(010) BaHOBr surface (Pnma), 4.3 Å thick film by r2SCAN => distance between the film's outermost nuclei 3.720 Å, shortest distance between two atoms 0.962 Å
(101) cesium hydrogen sulfide surface (I4/m), 18.0 Å thick film by HSE06 => distance between the film's outermost nuclei 15.60 Å, shortest distance between two atoms 1.345 Å
(110) KCuH2 surface (C2/m), 8.3 Å thick film by PBEsol => distance between the film's outermost nuclei 7.997 Å, shortest distance between two atoms 1.535 Å
(110) Fr2PdH6 surface (Fm-3m), 6.4 Å thick film by HSE06 => distance between the film's outermost nuclei 5.040 Å, shortest distance between two atoms 1.603 Å
HgSnS (P3m1), (11-20) surface, 9.9 Å film by r2SCAN (remark: doubtful) => distance between the film's outermost nuclei 8.183 Å
(11-20) Ca2H3Br surface (P-3m1), 11.6 Å thick film by HSE06 => distance between the film's outermost nuclei 10.19 Å, shortest distance between two atoms 2.174 Å